Simulation summary

crystal & case & theory & bond length d_Zr–F in the product for the bond formed in the reaction [Å] \\
\hline
α-cristobalite SiO2(101) with 4.9 single silanols per nm² & etch step (*O)3Zr(OH) + HF(g) + H2O(g) → (*O)3ZrF + H2O(g) + H2O(g) (HF replacing OH, with H2O as the proton's relay; Zr in place of the reacting Si atom), 1.63 nm² cell & r²SCAN+rVV10 & 1.92 \\